Computed values

[Al(C7H4O3)(H2O)4]+ in aqueous media, octahedral, singlet, ligand bound by 1 carboxyl O and 1 phenolic O; ligand, in any protonation state: salicylate / B3LYP-D4/C-PCM with no outer waters / bond length from Al to the ligand's phenolic O 1.795 Å / Al–O coordination distance for the bound carboxyl group 1.818 Å / shortest Al–Ow bond distance 1.941 Å / d_max(Al–OH2) 1.973 Å